DFT results

compound, case, method, remark, result
amorphous Al₂O₃/amorphous SiO₂ heterostructure, "O vacancy with added 2 H (charge +4; 2.4 Å into the amorphous Al2O3 from the interface; nearest its centre are H at 0.7 Å, O at 1.1 Å and Al at 2.0 Å) in a stack", PBEsol on HSE06 geometries, atoms' shifts narrowly missed their lab check; one small model of the interface; includes a wider rearrangement of the stack; an unsure alignment; atoms move off their sites; the passivant doesn't stay bonded at the defect, "defect-induced Al 2p core-level binding-energy shift without final-state effects, for an individual atom 2.9 Å from the defect centre 1.46 eV; defect-induced Al 2p core-level binding-energy shift without final-state effects, for an individual atom 3.1 Å from the defect centre 0.77 eV; defect-induced O 1s core-level binding-energy shift without final-state effects, for an individual atom 3.1 Å from the defect centre 2.20 eV; defect-induced O 1s core-level binding-energy shift without final-state effects, for an individual atom 3.2 Å from the defect centre 1.62 eV; defect-induced O 1s core-level binding-energy shift without final-state effects, for an individual atom 3.5 Å from the defect centre 1.77 eV; defect-induced Al 2p core-level binding-energy shift without final-state effects, for an individual atom 3.6 Å from the defect centre 1.14 eV"
Al2O3 on 4H-SiC(0001), "O vacancy (charge +2; 1.8 Å into the amorphous Al2O3 from the interface at the C face (000-1) of 4H-SiC; nearest its centre are O at 2.1 Å, Al at 2.1 Å and O at 2.5 Å) in a stack", PBEsol on HSE06 geometries, atoms' shifts narrowly missed their lab check; one small model of the interface; includes a wider rearrangement of the stack; atoms move off their sites, "initial-state Al 2p BE shift due to the defect for the atom with the higher of 2 distinct values 2.9 Å from its center 1.16 eV; defect-induced O 1s core-level binding-energy shift without final-state effects, for an individual atom 2.9 Å from the defect centre 0.87 eV; defect-induced Al 2p core-level binding-energy shift without final-state effects, for an individual atom 3.0 Å from the defect centre 0.73 eV; defect-induced C 1s core-level binding-energy shift without final-state effects, for an individual atom 3.0 Å from the defect centre 0.94 eV; defect-induced O 1s core-level binding-energy shift without final-state effects, for an individual atom 3.0 Å from the defect centre 0.97 eV; defect-induced Al 2p core-level binding-energy shift without final-state effects, for an individual atom 3.2 Å from the defect centre 1.01 eV"
amorphous Al₂O₃/amorphous InGaZn₄O₇ heterostructure, "Zn on Al's site (charge -1; 2.1 Å into the amorphous Al2O3 from the interface; nearest its centre are Zn at 0.0 Å, O at 1.9 Å and O at 1.9 Å) in a stack", PBEsol on HSE06 geometries, atoms' shifts narrowly missed their lab check; one small model of the interface, "initial-state Al 2p BE shift due to the defect for the atom with the higher of 2 distinct values 2.9 Å from its center -0.53 eV; defect-induced Al 2p core-level binding-energy shift without final-state effects, for an individual atom 3.0 Å from the defect centre -0.30 eV; initial-state ΔBE(Zn 2p) due to the defect (single atom, lower ΔBE of 2 site types 3.1 Å from defect center) -0.50 eV; initial-state Zn 2p BE shift due to the defect for the atom with the higher of 2 distinct values 3.1 Å from its center -0.38 eV; defect-induced Al 2p core-level binding-energy shift without final-state effects, for an individual atom 3.1 Å from the defect centre -0.57 eV; defect-induced O 1s core-level binding-energy shift without final-state effects, for an individual atom 3.3 Å from the defect centre -0.31 eV"
Mo(110)/a-Al₂O₃/Mo(110) stack with 6.2 extra O atoms per nm², "interstitial B (1.2 Å outside the electrode's outer plane; nearest its centre are B at 0.0 Å, O at 1.4 Å and Mo at 2.2 Å) in a stack", PBEsol on r²SCAN geometries, "atoms' shifts narrowly missed their lab check; one small model of the interface; the stack has a lower, rebuilt form; includes a wider rearrangement of the stack; atoms move off their sites", "defect-induced Al 2p core-level binding-energy shift without final-state effects, for an individual atom 3.5 Å from the defect centre -0.05 eV; defect-induced Mo 3d core-level binding-energy shift without final-state effects, for an individual atom 3.5 Å from the defect centre -0.09 eV"